* La8Ir3Te4Se in No. 166, neutral vacancy on the Ir sublattice, 32-atom cell: rev-vdW-DF2 density of states within about 0.4 eV of the Fermi level 0.736 states/eV per atom
* Pt7AlGe2 in No. 139: r2SCAN+D3(BJ)-ATM energy of formation -0.54 eV/atom
* Pt8Ag in No. 139, (100)-oriented surface, 15.1 Å film: GGA-PBEsol work function 5.64 eV
* Zr4NbZn5 in No. 123, neutral vacancy on the Zn sublattice (site 1 of 3), 40-atom cell, from the pure elements: r²SCAN defect formation energy 1.90 eV
* BaZrO3 in R-3c, (11-20) surface, 11.8 Å film: r²SCAN ionization energy 6.16 eV
* YRhAl5 in No. 123, neutral Y-on-Al antisite (11-fold site), 56-atom cell: PBEsol+DMFT largest lasting moment of a d shell in the paramagnet 0.028 μB, largest instantaneous moment of a d shell 1.121 μB
* CoMoAs2 in No. 194, (10-10)-oriented surface, 5.9 Å film: r2SCAN+rVV10 (remark: doubtful: it includes the strain energy of another functional's geometry) surface energy 1.94 J/m2
* MgZnGa4O8 in C2/m, neutral O interstitial, 28-atom cell: HISS calculated widest gap near the Fermi level 4.840 eV, calculated gap between filled and empty levels 4.840 eV; vs measured: undoped Zn0.5Mg0.5Ga2O4 (alloy, spinel, Fd-3m): band gap 4.75 eV (single crystal)
* Ca2Sn2AsP, (110) thin film, about 12 Å thick, with Y for the outermost Ca: HSE calculated band gap 0.00 eV
* Pd3In in No. 221, (311)-oriented surface, 7.2 Å film: HSE calculated band gap 0.00 eV
* Co2AsO4Cl in No. 11, Si dopant on an As site, 1 in 4: r2SCAN+rVV10 calculated widest gap near the Fermi level 0.912 eV, calculated gap between filled and empty levels 0.000 eV
* Mn4CuAl5 in No. 123, neutral vacancy on the Mn sublattice (site 2 of 2), 40-atom cell, from the pure elements: N12 (remark: doubtful: it includes the strain energy of another functional's geometry) defect formation energy 1.46 eV